Simulation summary

WAlO4 [Cmmm], Sn substituting for W, 1 in 4 | PBEsol | electronic density of states near the Fermi level (within about 0.4 eV) 0.016 states/eV per atom
InTe [Fm-3m] | v2-sregTM | electronic density of states near the Fermi level (within about 0.4 eV) 0.455 states/eV per atom
Ti₄ZnN₂ [No. 63], neutral carbon interstitial (Cᵢ), supercell of 42 atoms | LDA | electronic density of states near the Fermi level (within about 0.4 eV) 0.464 states/eV per atom
V₆IrAl [No. 200], substitutional silver impurity at the iridium site (Ag_Ir), site fraction 1/4 | MS0 | electronic density of states near the Fermi level (within about 0.4 eV) 0.951 states/eV per atom
Hf₃Ge₂ [No. 127], substitutional indium impurity at the germanium site (In_Ge), site fraction 1/12 | PBEsol | electronic density of states near the Fermi level (within about 0.4 eV) 0.670 states/eV per atom
PdAl₂ [No. 225], substitutional lead impurity at the aluminum site (Pb_Al), site fraction 1/32 | rev-vdW-DF2 (remark: doubtful) | electronic density of states near the Fermi level (within about 0.4 eV) 0.333 states/eV per atom
trichromium silicide (Cr₃Si) [No. 223] | HSE06 | electronic density of states near the Fermi level (within about 0.4 eV) 0.473 states/eV per atom
In3AlAsSb3 [P3m1], neutral As-on-Sb antisite (site 1 of 3), 32-atom cell | r2SCAN | electronic density of states near the Fermi level (within about 0.4 eV) 0.046 states/eV per atom
Ba₂Pd₆GeAs [No. 166], neutral vacant barium site (Va_Ba), supercell of 30 atoms | r2SCAN (remark: doubtful) | electronic density of states near the Fermi level (within about 0.4 eV) 0.327 states/eV per atom
Rh2CoSb [I4/mmm], Cu substituting for Co, 1 in 8 | PBEsol | electronic density of states near the Fermi level (within about 0.4 eV) 0.804 states/eV per atom | spin polarisation of the electronic states near the Fermi level -38.53 % | total spin moment per cell 13.83 Bohr magnetons | max. atomic spin moment ms 1.621 Bohr magnetons
Fe₃CoPd₂Ni₆ [No. 6], substitutional manganese impurity at the iron site (Mn_Fe) (next to 9 Ni and 3 Pd), site fraction 1/6 | r2SCAN | electronic density of states near the Fermi level (within about 0.4 eV) 0.547 states/eV per atom | spin polarisation of the electronic states near the Fermi level -46.90 % | total spin moment per cell 32.85 Bohr magnetons | max. atomic spin moment ms 3.775 Bohr magnetons
Ga₂AlN₂As [No. 156] | r2SCAN | electronic density of states near the Fermi level (within about 0.4 eV) 0.096 states/eV per atom
TiPt2SSe5 [P3m1], neutral Pt vacancy (next to 6 Se), 36-atom cell | optB88-vdW | electronic density of states near the Fermi level (within about 0.4 eV) 0.311 states/eV per atom
Zr₅Ga₂Sb [No. 69], substitutional tin impurity at the antimony site (Sn_Sb), site fraction 1/4 | HSE06 | electronic density of states near the Fermi level (within about 0.4 eV) 0.835 states/eV per atom
Ba₂Au₄AlGe₃ [No. 115], substitutional strontium impurity at the barium site (Sr_Ba), 12.5% Sr-doped | r²SCAN+SOC | electronic density of states near the Fermi level (within about 0.4 eV) 0.415 states/eV per atom
Pd₂NiSe₄ [No. 74], neutral nickel on the selenium site (Ni_Se) (next to 2 Ni and 2 Pd), supercell of 28 atoms | r²SCAN+rVV10 | electronic density of states near the Fermi level (within about 0.4 eV) 0.507 states/eV per atom
V6WSi [Pm-3], neutral Si vacancy, 32-atom cell | r²SCAN+SOC | electronic density of states near the Fermi level (within about 0.4 eV) 1.021 states/eV per atom
ScZrCoZn [No. 216], substitutional hafnium impurity at the zirconium site (Hf_Zr), 25% Hf-doped | HSE06 | electronic density of states near the Fermi level (within about 0.4 eV) 0.430 states/eV per atom
ScMn6GaGe5 [P-6m2], neutral Mn-on-Ge antisite (site 3 of 4), 39-atom cell | r2SCAN | electronic density of states near the Fermi level (within about 0.4 eV) 0.490 states/eV per atom | spin polarisation of the electronic states near the Fermi level -32.18 % | total spin moment per cell 44.81 Bohr magnetons | max. atomic spin moment ms 3.886 Bohr magnetons
NiAs-type titanium monoselenide, substitutional palladium impurity at the titanium site (Pd_Ti), site fraction 1/18 | r2SCAN | electronic density of states near the Fermi level (within about 0.4 eV) 0.725 states/eV per atom
Zn₂Ga₃Al₆ [No. 166] | TASK | electronic density of states near the Fermi level (within about 0.4 eV) 0.300 states/eV per atom
FeCoPt₂ [No. 8], neutral vacant platinum site (Va_Pt) (next to 4 Co, 3 Fe and 5 Pt), supercell of 36 atoms | PBEsol | electronic density of states near the Fermi level (within about 0.4 eV) 1.018 states/eV per atom | spin polarisation of the electronic states near the Fermi level -47.99 % | total spin moment per cell 49.03 Bohr magnetons | max. atomic spin moment ms 2.982 Bohr magnetons
AlTaC2 [P3m1] | OFR2 | electronic density of states near the Fermi level (within about 0.4 eV) 0.147 states/eV per atom
ZrPd2Si2 [I4/mmm] | r²SCAN+rVV10 | electronic density of states near the Fermi level (within about 0.4 eV) 0.479 states/eV per atom
Hf₅Zr₂C₃N₄ [No. 8], substitutional tin impurity at the zirconium site (Sn_Zr) (next to 3 C and 3 N), site fraction 1/6 | optPBE-vdW | electronic density of states near the Fermi level (within about 0.4 eV) 0.255 states/eV per atom
Co₂AlSi₂ [No. 164], substitutional sodium impurity at the silicon site (Na_Si), 25% Na-doped | rSCAN | electronic density of states near the Fermi level (within about 0.4 eV) 0.606 states/eV per atom
Rh₅Co₇ [No. 156], substitutional iridium impurity at the cobalt site (Ir_Co) (site 1 of 7), 4.76% Ir-doped | PBEsol | electronic density of states near the Fermi level (within about 0.4 eV) 1.255 states/eV per atom | spin polarisation of the electronic states near the Fermi level -7.69 % | total spin moment per cell 37.94 Bohr magnetons | max. atomic spin moment ms 1.806 Bohr magnetons
Ti₅Sn₃ [No. 193] | vdW-DF3-opt1 | electronic density of states near the Fermi level (within about 0.4 eV) 0.964 states/eV per atom
VSnS3Te [P3m1] | r2SCAN | electronic density of states near the Fermi level (within about 0.4 eV) 0.335 states/eV per atom | spin polarisation of the electronic states near the Fermi level 74.15 % | max. atomic spin moment ms 1.439 Bohr magnetons
Ca₂AgSi₃ [No. 69], substitutional arsenic impurity at the silicon site (As_Si) (site 2 of 2), site fraction 1/12 | HISS | electronic density of states near the Fermi level (within about 0.4 eV) 0.180 states/eV per atom
CV₂ [No. 164], substitutional selenium impurity at the carbon site (Se_C), site fraction 1/9 | r2SCAN | electronic density of states near the Fermi level (within about 0.4 eV) 0.609 states/eV per atom
V₂Rh₉Al [No. 123], substitutional indium impurity at the aluminum site (In_Al), site fraction 1/4 | PBEsol | electronic density of states near the Fermi level (within about 0.4 eV) 0.819 states/eV per atom